Simulation summary

Q: What does r2SCAN give for tetragonal AlCuPd2 in P4/mmm, No. 123?
A: The volume-normalized absorption cross section of a small nanosphere in water (400–700 nm) is 24 μm²/μm³ and the volume-normalized absorption cross section of a small nanosphere in water (700–1350 nm) is 5.0 μm²/μm³.

Q: What does r2SCAN give for monoclinic In2Ba2Ge2As in C2/m, No. 12?
A: The volume-normalized absorption cross section of a small nanosphere in water (400–700 nm) is 14 μm²/μm³ and the volume-normalized absorption cross section of a small nanosphere in water (700–1350 nm) is 4.0 μm²/μm³.

Task: estimate the r2SCAN result for ThTiSi3 in P63/mmc.
Answer: volume-normalized absorption cross section of a small nanosphere in water (400–700 nm) 11 μm²/μm³ and volume-normalized absorption cross section of a small nanosphere in water (700–1350 nm) 4.4 μm²/μm³

Task: estimate the r2SCAN result for tetragonal ReV2 in I4/mmm, No. 139.
Answer: volume-normalized absorption cross section of a small nanosphere in water (400–700 nm) 9.3 μm²/μm³ and volume-normalized absorption cross section of a small nanosphere in water (700–1350 nm) 4.0 μm²/μm³

Task: estimate the r2SCAN result for rhombohedral AuPd2Sr in R-3m, No. 166.
Answer: volume-normalized absorption cross section of a small nanosphere in water (400–700 nm) 18 μm²/μm³ and volume-normalized absorption cross section of a small nanosphere in water (700–1350 nm) 4.3 μm²/μm³

Q: What does r2SCAN give for orthorhombic Cr3Mo2W in Cmmm, No. 65?
A: The volume-normalized absorption cross section of a small nanosphere in water (400–700 nm) is 8.0 μm²/μm³ and the volume-normalized absorption cross section of a small nanosphere in water (700–1350 nm) is 3.3 μm²/μm³.

Task: estimate the r2SCAN result for LaAg2Zn2 in I4/mmm.
Answer: volume-normalized absorption cross section of a small nanosphere in water (400–700 nm) 29 μm²/μm³ and volume-normalized absorption cross section of a small nanosphere in water (700–1350 nm) 3.9 μm²/μm³

Q: What does r2SCAN give for orthorhombic AlGaAuTi in Pmmm, No. 47?
A: The volume-normalized absorption cross section of a small nanosphere in water (400–700 nm) is 14 μm²/μm³ and the volume-normalized absorption cross section of a small nanosphere in water (700–1350 nm) is 6.0 μm²/μm³.

Task: estimate the r2SCAN result for Ca3Pd2Si4 in C2/m.
Answer: volume-normalized absorption cross section of a small nanosphere in water (400–700 nm) 18 μm²/μm³ and volume-normalized absorption cross section of a small nanosphere in water (700–1350 nm) 7.6 μm²/μm³

Q: What does r2SCAN give for SrAu2GaGe in P4/nmm?
A: The volume-normalized absorption cross section of a small nanosphere in water (400–700 nm) is 23 μm²/μm³ and the volume-normalized absorption cross section of a small nanosphere in water (700–1350 nm) is 6.6 μm²/μm³.

Q: What does r2SCAN give for Zr6In2ON in I4/mmm?
A: The volume-normalized absorption cross section of a small nanosphere in water (400–700 nm) is 12 μm²/μm³ and the volume-normalized absorption cross section of a small nanosphere in water (700–1350 nm) is 6.8 μm²/μm³.

Task: estimate the r2SCAN result for tetragonal Zn4PtMg5 in P4/mmm, No. 123.
Answer: volume-normalized absorption cross section of a small nanosphere in water (400–700 nm) 9.2 μm²/μm³ and volume-normalized absorption cross section of a small nanosphere in water (700–1350 nm) 1.4 μm²/μm³

Task: estimate the r2SCAN result for tetragonal Sn4ZnIr3Sr2 in P-4m2, No. 115.
Answer: volume-normalized absorption cross section of a small nanosphere in water (400–700 nm) 27 μm²/μm³ and volume-normalized absorption cross section of a small nanosphere in water (700–1350 nm) 6.0 μm²/μm³

Task: estimate the r2SCAN result for tetragonal Al2Ga2La in P4/nmm, No. 129.
Answer: volume-normalized absorption cross section of a small nanosphere in water (400–700 nm) 11 μm²/μm³ and volume-normalized absorption cross section of a small nanosphere in water (700–1350 nm) 4.0 μm²/μm³

Q: What does r2SCAN give for tetragonal Cu2Zr2Si2AsP in P4mm, No. 99?
A: The volume-normalized absorption cross section of a small nanosphere in water (400–700 nm) is 12 μm²/μm³ and the volume-normalized absorption cross section of a small nanosphere in water (700–1350 nm) is 4.9 μm²/μm³.

Task: estimate the r2SCAN result for hexagonal AlV2B6 in P6/mmm, No. 191.
Answer: volume-normalized absorption cross section of a small nanosphere in water (400–700 nm) 15 μm²/μm³ and volume-normalized absorption cross section of a small nanosphere in water (700–1350 nm) 4.0 μm²/μm³

Q: What does r2SCAN+rVV10 give for hexagonal ZrTe2 (zirconium(IV) telluride) in P6_3mc, No. 186?
A: The volume-normalized absorption cross section of a small nanosphere in water (400–700 nm) is 17 μm²/μm³ and the volume-normalized absorption cross section of a small nanosphere in water (700–1350 nm) is 3.8 μm²/μm³.

Task: estimate the r2SCAN result for BaPdAu2 in R-3m.
Answer: volume-normalized absorption cross section of a small nanosphere in water (400–700 nm) 21 μm²/μm³ and volume-normalized absorption cross section of a small nanosphere in water (700–1350 nm) 8.0 μm²/μm³

Q: What does r2SCAN give for Ba4CaCu3O9 in Pm-3n?
A: The volume-normalized absorption cross section of a small nanosphere in water (400–700 nm) is 8.1 μm²/μm³ and the volume-normalized absorption cross section of a small nanosphere in water (700–1350 nm) is 21 μm²/μm³.

Task: estimate the r2SCAN result for tetragonal Pd6RhMg in P4/mmm, No. 123.
Answer: volume-normalized absorption cross section of a small nanosphere in water (400–700 nm) 15 μm²/μm³ and volume-normalized absorption cross section of a small nanosphere in water (700–1350 nm) 3.2 μm²/μm³

Q: What does r2SCAN give for orthorhombic BeHf in Cmcm, No. 63?
A: The volume-normalized absorption cross section of a small nanosphere in water (400–700 nm) is 24 μm²/μm³ and the volume-normalized absorption cross section of a small nanosphere in water (700–1350 nm) is 7.1 μm²/μm³.

Q: What does r2SCAN+rVV10 give for CaMo6Te6 in P-6?
A: The volume-normalized absorption cross section of a small nanosphere in water (400–700 nm) is 6.9 μm²/μm³ and the volume-normalized absorption cross section of a small nanosphere in water (700–1350 nm) is 1.9 μm²/μm³.

Q: What does r2SCAN give for cubic InPdSb in F-43m, No. 216?
A: The volume-normalized absorption cross section of a small nanosphere in water (400–700 nm) is 12 μm²/μm³ and the volume-normalized absorption cross section of a small nanosphere in water (700–1350 nm) is 7.2 μm²/μm³.

Q: What does r2SCAN give for monoclinic ZnPdMg3 in C2/m, No. 12?
A: The volume-normalized absorption cross section of a small nanosphere in water (400–700 nm) is 13 μm²/μm³ and the volume-normalized absorption cross section of a small nanosphere in water (700–1350 nm) is 3.4 μm²/μm³.

Q: What does r2SCAN give for orthorhombic Zn6Au6La in Immm, No. 71?
A: The volume-normalized absorption cross section of a small nanosphere in water (400–700 nm) is 17 μm²/μm³ and the volume-normalized absorption cross section of a small nanosphere in water (700–1350 nm) is 3.2 μm²/μm³.

Task: estimate the r2SCAN result for monoclinic NiZr2 in C2/m, No. 12.
Answer: volume-normalized absorption cross section of a small nanosphere in water (400–700 nm) 14 μm²/μm³ and volume-normalized absorption cross section of a small nanosphere in water (700–1350 nm) 4.1 μm²/μm³

Task: estimate the r2SCAN result for MgPtZn2 in Pnma.
Answer: volume-normalized absorption cross section of a small nanosphere in water (400–700 nm) 19 μm²/μm³ and volume-normalized absorption cross section of a small nanosphere in water (700–1350 nm) 4.7 μm²/μm³

Q: What does r2SCAN give for Sc6Zn2In in Immm?
A: The volume-normalized absorption cross section of a small nanosphere in water (400–700 nm) is 24 μm²/μm³ and the volume-normalized absorption cross section of a small nanosphere in water (700–1350 nm) is 5.4 μm²/μm³.

Q: What does r2SCAN give for tetragonal AgSc5 in P4/mmm, No. 123?
A: The volume-normalized absorption cross section of a small nanosphere in water (400–700 nm) is 23 μm²/μm³ and the volume-normalized absorption cross section of a small nanosphere in water (700–1350 nm) is 6.8 μm²/μm³.

Q: What does r2SCAN give for hexagonal Al2Pt4HfSc in P-6m2, No. 187?
A: The volume-normalized absorption cross section of a small nanosphere in water (400–700 nm) is 14 μm²/μm³ and the volume-normalized absorption cross section of a small nanosphere in water (700–1350 nm) is 7.2 μm²/μm³.

Q: What does r2SCAN give for tetragonal CuLaPF in P4/nmm, No. 129?
A: The volume-normalized absorption cross section of a small nanosphere in water (400–700 nm) is 9.3 μm²/μm³ and the volume-normalized absorption cross section of a small nanosphere in water (700–1350 nm) is 1.5 μm²/μm³.

Q: What does r2SCAN give for tetragonal IrNiLaGe2 in I-4m2, No. 119?
A: The volume-normalized absorption cross section of a small nanosphere in water (400–700 nm) is 16 μm²/μm³ and the volume-normalized absorption cross section of a small nanosphere in water (700–1350 nm) is 8.0 μm²/μm³.